Simulation summary

Crystal	Space group	System	Method	LDA-calculated energy gap [eV]
Li8Ca3MgF16	P4/nmm	compare: mixture	LDA	6.29